Computed values

According to r²SCAN+rVV10, monoclinic C16H8F6 (C2/c, monoclinic) has an electron density of states mass of 3.1 m_e, an effective density of conduction states at 300 K of 1.4e+20 per cm³, a distance to the next conduction band of 0.06 eV, a hole mass of 14 m_e, a hole density of states mass of 11 m_e and an effective density of valence states at 300 K of 8.6e+20 per cm³. According to r²SCAN+rVV10, monoclinic CsUOSe2 (P21/m, monoclinic) has an electron density of states mass of 13 m_e, an effective density of conduction states at 300 K of 1.2e+21 per cm³, a distance to the next conduction band of its spin of 0.04 eV, a hole density of states mass of 27 m_e, an effective density of valence states at 300 K of 3.5e+21 per cm³ and a distance to the next valence band of its spin of 0.03 eV. According to r²SCAN, Lu2GeO5 (Pnma) has an electron density of states mass of 0.41 m_e, an effective density of conduction states at 300 K of 6.6e+18 per cm³, a distance to the next conduction band of 0.69 eV, a hole mass of 3.0 m_e, a hole density of states mass of 9.8 m_e and an effective density of valence states at 300 K of 7.7e+20 per cm³. According to r²SCAN+U+rVV10, monoclinic CsBiCrCl6 (C2, monoclinic) has an electron density of states mass of 3.8 m_e, an effective density of conduction states at 300 K of 1.9e+20 per cm³, a distance to the next conduction band of its spin of 0.91 eV, a distance to the conduction bottom of the other spin of 0.94 eV, a hole mass of 27 m_e and a hole density of states mass of 9.9 m_e. According to r²SCAN, A-type Ho2O3 has an electron density of states mass of 1.3 m_e, an effective density of conduction states at 300 K of 3.6e+19 per cm³, a distance to the next conduction band of 1.65 eV, a hole mass of 1.1 m_e, a hole density of states mass of 1.1 m_e and an effective density of valence states at 300 K of 3.1e+19 per cm³. According to r²SCAN, Sr2YAlS5 (Cmc21) has an electron density of states mass of 0.61 m_e, an effective density of conduction states at 300 K of 1.2e+19 per cm³, a distance to the next conduction band of 0.45 eV, a hole mass of 1.1 m_e, a hole density of states mass of 1.4 m_e and an effective density of valence states at 300 K of 4.2e+19 per cm³. According to r²SCAN, tetragonal Ba2TiSi2O8 (P4bm, tetragonal) has an electron density of states mass of 7.1 m_e, an effective density of conduction states at 300 K of 4.7e+20 per cm³, a distance to the next conduction band of 0.04 eV, a hole mass of 3.9 m_e, a hole density of states mass of 12 m_e and an effective density of valence states at 300 K of 1e+21 per cm³. At the r²SCAN+rVV10 level, monoclinic AgPb5Cl12 (C2/m, monoclinic) shows an electron density of states mass of 9.9 m_e, an effective density of conduction states at 300 K of 7.9e+20 per cm³, a distance to the next conduction band of its spin of 2.33 eV, a hole mass of 38 m_e, a hole mass within layers of 30 m_e and a hole density of states mass of 12 m_e. According to r²SCAN, tetragonal SnF4 (I41/amd, tetragonal) has an electron density of states mass of 0.49 m_e, an effective density of conduction states at 300 K of 8.5e+18 per cm³, a distance to the next conduction band of 3.23 eV, a hole mass of 5.3 m_e, a hole density of states mass of 8.3 m_e and an effective density of valence states at 300 K of 6e+20 per cm³. At the r²SCAN level, cubic Ru2CrGe (Fm-3m, cubic) shows an electron density of states mass of 6.2 m_e, an effective density of conduction states at 300 K of 3.8e+20 per cm³, a distance to the next conduction band of its spin of 0.00 eV, a hole mass of 0.33 m_e, a hole density of states mass of 0.32 m_e and an effective density of valence states at 300 K of 4.6e+18 per cm³. At the r²SCAN+U level, monoclinic BaMn2FeSi2O9 (C2, monoclinic) shows an electron density of states mass of 3.2 m_e, an effective density of conduction states at 300 K of 1.5e+20 per cm³, a distance to the next conduction band of its spin of 0.52 eV, a distance to the conduction bottom of the other spin of 2.29 eV, a hole mass of 27 m_e and a hole density of states mass of 8.9 m_e. According to r²SCAN, monoclinic K3Nd2HoO6 (C2/m, monoclinic) has an electron density of states mass of 1.4 m_e, an effective density of conduction states at 300 K of 4.1e+19 per cm³, a distance to the next conduction band of 0.65 eV, a hole mass of 3.5 m_e, a hole density of states mass of 6.5 m_e and an effective density of valence states at 300 K of 4.1e+20 per cm³.